Computed values

- the reaction CH3CH* → CH3* + CH* on Si-terminated IrSi(011) (axes b < a < c): harmonic transition-state theory on RPBE//rev-vdW-DF2 log10 of the forward rate constant in s⁻¹ (200 °C) -5.8, log10 of the forward rate constant in s⁻¹ (300 °C) -2.4, log10 of the forward rate constant in s⁻¹ (400 °C) 0.0, log10 of the backward rate constant in s⁻¹ (300 °C, per site at unit coverages) -0.6
- monoclinic HfO2 (P2_1/c), aluminum incorporated on the hafnium sublattice, lowest-energy configuration for each charge state: r2SCAN (remark: not checked against measurements) relaxation volume (charge -1, Fermi level at the valence band top) -3.3 Å³, relaxation volume (charge -1, Fermi level at the conduction band bottom) -4.2 Å³, slope of the formation energy with tensile biaxial strain in the (001) plane (charge -1, Fermi level at the valence band top) 147 meV/%, slope of the formation energy with tensile strain under uniaxial stress along [100] (charge -1, Fermi level at the valence band top) -13 meV/%
- decomposition of surface-bound BHF to surface-bound BH and fluorine adatom on Ir(211): harmonic transition-state theory on RPBE//rev-vdW-DF2 log10 of the forward rate constant in s⁻¹ (200 °C) 1.2, log10 of the forward rate constant in s⁻¹ (300 °C) 3.0, log10 of the forward rate constant in s⁻¹ (400 °C) 4.4, log10 of the backward rate constant in s⁻¹ (300 °C, per site at unit coverages) 3.2
- aqueous half-reaction [Cu(C3H4N2)(H2O)5]²⁺ + e⁻ ⇌ [Cu(C3H4N2)(H2O)3]⁺ + 2 H2O, ligand, in any protonation state: pyrazole: PBE0-D3(BJ)/SMD//B3LYP-D4 with no outer waters and a literature proton hydration energy (remark: the same calculation in ωB97M-V/SMD missed its lab check; the method's mean absolute error on like measurements is 0.38 V) standard reduction potential vs SHE 0.60 V
- reaction CoCp(CO)2* + H* → Co(CO)2* + CpH* on Co(0001): RPBE//rev-vdW-DF2 (remark: this method puts whole depositions too far uphill) reaction energy (each species adsorbed separately) 0.69 eV
- bare ZrN(100): RPBE (remark: the program warned about an electronic state) work function 2.16 eV
- a-InZnO (In:Zn = 2:1), In atom (bonded to 6 O at 2.08 to 2.27 Å), defect-free, melt-quenched sample 1: HSE06 on r2SCAN geometries (remark: such values missed their lab check, which had only other elements; a learned potential made the glass) quadrupole coupling C_Q of ¹¹⁵In 118 MHz
- Ti(NH2)Cl3* → TiCl3* + NH2* on N/Ti-terminated TiN(100): rev-vdW-DF2 (remark: this method puts whole depositions too far uphill) reaction energy (each species adsorbed separately) 1.68 eV
- bare Al(111), C atom (in CO; bonded to O, and to Al of the surface) of the adsorbed product of the step Ru(dmbd)(CO)3 → Ru(dmbd)(CO)2* + CO* (dmbd = 2,3-dimethylbutadiene), coverage 0.91 per nm²: r2SCAN on r2SCAN+rVV10 geometries (remark: the product may have lower forms) Bader charge of C (ground state) 0.61 e, Bader charge of C (with the core hole, counting its charge) -0.08 e, adsorbate's gain of Bader electrons with the core hole (which overstates the charge transfer) 1.12
- decomposition of surface-bound RuO4 to surface-bound RuO3 and oxygen adatom on Ru(0001): optB88-vdW//rev-vdW-DF2 (remark: the same calculation in rev-vdW-DF2 missed its lab check; it probably has a faster way to split; the saddle is mainly another motion than the bond's breaking; further bonds break past the saddle) activation barrier from the adsorbed reactant 0.14 eV, energy of the transition state relative to the gas-phase reactant -4.55 eV
- the gas-phase protolysis RhCl(CO)2 + HCOOH → Rh(HCOO)(CO)2 + HCl: PBE0-D3(BJ)//ωB97X-D3(BJ) (remark: the same calculation in ωB97M-V missed its lab check on activation energies; the saddle lies below the separated products) activation enthalpy at 298 K (from separated reactants, singlet path) -32.4 kJ/mol
- pristine p(2×2)-reconstructed Ge(100) with buckled dimers, O atom (bonded to Mo, and to Ge of the surface) of intact adsorbed MoO2Cl2, areal coverage of 0.78 per square nanometer: r2SCAN+rVV10 bond length O-Mo 1.78 Å, bond length O-Ge (to the surface) 1.99 Å, height above the adsorbate-free surface's top heavy atom 1.1 Å
- D03 LaMg3: RPBE + Boltzmann transport with electron-phonon scattering (remark: the same calculation in r2SCAN missed its lab check) phonon-limited resistivity at 295 K 21.7 μΩ cm, electron mean free path at 295 K, as ρλ over the phonon-limited resistivity 8.00 nm
- amorphous SiO2 with 4.1 Si-CH3 per nm², C atom (bonded to H, C and N; one of 2 alike) of intact adsorbed 1,3-dimethylimidazol-2-ylidene, coverage 0.69 per nm²: r2SCAN+rVV10 (remark: one small patch, and a learned potential made the glass) bond length C-H 1.08 Å, bond length C-C 1.35 Å, bond length C-N 1.37 Å, height above the adsorbate-free surface's top heavy atom 0.1 Å
- [FeF(OH)(H2O)4] in aqueous solution, octahedral geometry, quintet state: ωB97M-V/SMD//B3LYP-D4 with no outer waters Wiberg bond order from Fe to F 0.26, Wiberg bond order from Fe to hydroxide 0.33, lowest Wiberg bond order from Fe to water 0.11, highest Wiberg bond order from Fe to water 0.12
- silylation channel of the gas-phase SiBr4 + SiH4 reaction leading to SiH3SiBr3 + HBr: transition-state theory with Eckart tunneling on PW6B95-D3(BJ)//ωB97X-D3(BJ) (remark: not checked against measurements) log10 of the rate constant in cm³ molecule⁻¹ s⁻¹ (100 °C, high-pressure limit) -45.6, log10 of the rate constant in cm³ molecule⁻¹ s⁻¹ (200 °C, high-pressure limit) -38.6, log10 of the rate constant in cm³ molecule⁻¹ s⁻¹ (300 °C, high-pressure limit) -33.9, log10 of the rate constant in cm³ molecule⁻¹ s⁻¹ (400 °C, high-pressure limit) -30.7
- interstitial Zn impurity in carbon-doped silicon oxide (SiCOH) with 2 CH3 per 3 Si, defect charge +1, energetically preferred site of each cell, arithmetic mean over cells: r2SCAN (remark: this method missed its lab check; the glass is a bond-switching model) distance from Zn to its nearest atom 2.16 Å
- Ti5Al2C3 (R-3m), r2SCAN structure: PBEsol product ρλ of resistivity and mean free path (constant mean free path, along a) 13.8 ×10⁻¹⁶ Ω m², product ρλ of resistivity and mean free path (constant mean free path, along c) 75.0 ×10⁻¹⁶ Ω m², product ρλ of resistivity and mean free path (constant mean free path, from the conductivity's mean over directions) 19.0 ×10⁻¹⁶ Ω m²
- polar orthorhombic (Pca21) Hf0.5Zr0.5O2 with Mn on 9.38% of the cation sites and compensating vacancies on 4.69% of the O sites, 0 GPa, Zr15Hf14Mn3O61 quasirandom supercell, single configuration: PBEsol (remark: not checked against measurements) lattice constant a 5.207 Å, lattice constant b 5.040 Å, lattice constant c 5.068 Å
- SiN:H (amorphous, H content 20 at.%, model Si44N62H26), reaction Si-N + CH3OH → Si-OCH3 + H-N of one molecule with one Si-N bond, single representative site, r(Si–N) = 1.76 Å, 4 N on the attacked Si, 1 H + 2 Si on the leaving N, angles to the bond 103°/121°: r2SCAN on r2SCAN+rVV10 geometries (remark: the same calculation in r2SCAN+rVV10 missed its lab check on reaction energies; the glass is a bond-switching model; the attacked bond doesn't fully break) reaction energy (from the free gas and the empty glass, negative if favourable) 2.31 eV
- In-Ga-Zn oxide (amorphous, 1:3:6 metal atomic ratio), Zn atom (neighbours O at 1.92, 1.95 and 2.02 Å; H at 1.65 Å; nearest metal Zn at 2.99 Å; 1.65 Å from the defect) at an O vacancy holding one H (charge -1; as H on metal; the missing O was bonded to 1 In, 2 Ga and 1 Zn; nearest metals Ga at 1.7 Å, Ga at 1.7 Å, Zn at 1.9 Å, In at 2.6 Å and Ga at 3.2 Å): HSE06 on r2SCAN geometries (remark: such values missed their lab check; a learned potential made the glass; metals trap two of the electrons, and in HSE06 such forms are almost never as stable as charge +1; the sign means little, as η is near 1) quadrupole coupling C_Q of ⁶⁷Zn 14.1 MHz, field-gradient asymmetry η 0.95
- As-doped 2H-MoTe2 (P63/mmc) with 2.08% of Te sites substituted (5.4×10²⁰ cm⁻³), bulk layered host at its undoped r2SCAN+rVV10 lattice constants, regularly spaced neutral dopants, without spin-orbit effects: TASK on r2SCAN+rVV10 geometries (remark: not checked against measurements) Fermi level below the valence band edge (undoped host with as many holes in rigid bands) 0.131 eV, density of states at the Fermi level (undoped host with as many holes in rigid bands) 7.9e+21 per eV per cm³
- scission of surface-bound MoO2(CH3)Br into surface-bound MoO2Br and CH3 on Mo(321): optB88-vdW//rev-vdW-DF2 (remark: the same calculation in rev-vdW-DF2 missed its lab check; further bonds break past the saddle) activation barrier from the adsorbed reactant 0.36 eV
- gaseous AlFCl⁻, anion of: chlorofluoroaluminium: ωB97M-V//ωB97X-D3(BJ) ground-state spin multiplicity 1